Computed values

Q: What does HSE06 on r2SCAN geometries give for an O atom (bonded to 1 In, 1 Ga and 1 Zn; to 1 In, 1 Ga and 2 Zn without the defect; 2.91 Å from the defect) at interstitial H (charge -1; as a hydroxyl; nearest metals Zn at 2.3 Å, Zn at 2.5 Å, Zn at 2.6 Å, In at 2.9 Å and Zn at 2.9 Å) in In-Ga-Zn oxide (amorphous, 1:1:2 metal atomic ratio) (remark: such values missed their lab check; a learned potential made the glass; it may ionize in a larger cell; metals trap two of the electrons, and in HSE06 such forms are almost never as stable as charge +1; includes a lasting rearrangement of the glass; the sign means little, as η is near 1)?
A: The ¹⁷O quadrupole coupling C_Q (eQV_zz/h) is 4.12 MHz.

Q: What does HSE06 (partly with r2SCAN force constants) + T-matrix and Boltzmann transport give for Mg on In's site in zinc-blende InAs (F-43m) (charge -1, no free-carrier scattering, 1e20 defects/cm³) (remark: the same calculation in r2SCAN missed its lab check on dopants that give free carriers; the defect's scattering is probably a little low; the change in the bonds probably reaches beyond the atoms calculated)?
A: The lattice thermal conductivity κL at 200 K is 28.5 W m-1 K-1, the lattice thermal conductivity κL at 400 K is 14.9 W m-1 K-1 and the lattice thermal conductivity κL at 600 K is 9.70 W m-1 K-1.

Task: estimate the HSE06 ΔSCF result for an N atom (bonded to 1 Al at 1.91 Å and 3 Ga at 1.94 to 1.97 Å; 3.2 Å from the defect's centre; 6.1 Å into the Al0.25Ga0.75N from the interface at the N face (000-1) of Al0.25Ga0.75N) at an N vacancy (charge +1; 6.1 Å into the Al0.25Ga0.75N from the interface at the N face (000-1) of Al0.25Ga0.75N) in a stack of Al2O3 layer on the (0001) surface of Al0.25Ga0.75N (remark: atoms' shifts narrowly missed their lab check; one small model of the interface; the glass has partly ordered).
Answer: N 1s XPS chemical shift relative to the average binding energy inside defect-free Al0.25Ga0.75N 0.44 eV

Task: estimate the transition-state theory on rev-vdW-DF2//r2SCAN+rVV10 result for TaCl5 adsorbed on a full inhibitor layer of butanethiol (bound by BuSH → C4H9S* + ½ H2; 6.1 per nm²), less one molecule per cell, on clean copper (111) surface (at a gas pressure of 10 Pa, in a 1.48 nm² simulation cell) (remark: not checked against measurements; with estimated vibrations).
Answer: log10 of the equilibrium fractional coverage by the intact molecule at 400 °C, ignoring reactions -8.9

Task: estimate the LAK on r2SCAN geometries result for an O atom (neighbours Zn at 1.89 Å (which has 3 O), Zn at 2.01 Å (4 O), Zn at 2.07 Å (4 O), Ga at 2.08 Å (4 O); 2.62 Å from the defect) at an O vacancy (charge +1; the missing O was bonded to 1 Ga and 3 Zn; nearest metals Ga at 1.9 Å, Zn at 2.2 Å, Zn at 2.3 Å, Zn at 2.5 Å and Zn at 3.5 Å) in amorphous Ga-Zn oxide (Ga:Zn = 1:2) (remark: a learned potential made the glass; it may ionize in a larger cell; this form is never the stable one in HSE06).
Answer: spin-up minus spin-down s-electron count in the atomic PAW sphere 0.012 electrons and l = 1 projected spin population in the atom's PAW augmentation sphere 0.046 electrons

Q: What does harmonic transition-state theory on rev-vdW-DF2 give for *Rh(C2H5)Cl2 → *Rh(C2H4)Cl2 + *H on the Al/Rh-terminated RhAl(110) facet (remark: this method missed its lab check on barriers)?
A: The log10 of the rate constant of the forward reaction in s⁻¹ at 200 °C is 5.1, the log10 of the rate constant of the forward reaction in s⁻¹ at 300 °C is 6.5, the log10 of the rate constant of the forward reaction in s⁻¹ at 400 °C is 7.6 and the log10 of the reverse rate coefficient in s⁻¹ per surface site at 300 °C, for unit coverages of the reacting species is 4.0.

Task: estimate the r²SCAN result for a Ga atom (bonded to 5 O; 3.67 Å from the defect) at interstitial H (charge -1; as H on metal; nearest metals Zn at 1.6 Å, Ga at 2.0 Å, Zn at 2.2 Å, Zn at 2.8 Å and Ga at 2.9 Å) in amorphous InGaZnO4 (cooled at 3 K/ps) (remark: not checked against measurements; a learned potential made the glass; usually not the lowest form at this charge; without the cell's charged background, about 0.2 eV higher per unit of positive charge; with the core hole its sign may differ).
Answer: initial-state contribution to the Ga 1s binding energy shift from the average over Ga atoms in the defect-free film 0.18 eV and initial-state ΔBE(Ga 1s) vs. the same atom without the defect 0.26 eV

Task: estimate the ωB97M-V//ωB97X-D3(BJ) result for gaseous BMe(NMe3) (name: methyl(trimethylamine)boron).
Answer: B 2p contribution to the hole orbital after ionisation without geometry relaxation 47 %, B 2s contribution to the hole orbital after ionisation without geometry relaxation 32 %, H 1s contribution to the hole orbital after ionisation without geometry relaxation 6 %, C 2p contribution to the hole orbital after ionisation without geometry relaxation 5 %, fraction of the vertically ionized orbital outside the occupied free-atom shells 5 % and root-mean-square orbital radius r_rms of the electron removed by vertical ionization 1.6 angstrom